DFT results

diffusion of Ge along the Σ9 (221)[1-10] symmetric tilt grain boundary of fcc Au; r2SCAN (remark: this method missed its lab check); relative energy of substitutional Ge, referenced to the most stable Ge state there 0.00 eV; E(Ge_Au + V_Au pair) − E(most stable Ge state there) 0.23 eV; relative energy of the Ge interstitial or interstitialcy, referenced to the most stable Ge state there 0.15 eV